DFT results

Formula  Symmetry  System  Method  Result
Fe3Sn  P63/mmc  tin-site chromium, 1 of 6 replaced  r²SCAN  density of states within about 0.4 eV of the Fermi level 0.571 states/eV per atom; spin polarisation near the Fermi level -19.09 %; net spin moment of the cell 49.23 μB; largest spin moment on one atom 3.253 μB
CsRbY2Se4  P-6m2  -  HSE  calculated widest gap near the Fermi level 2.789 eV; calculated gap between filled and empty levels 2.789 eV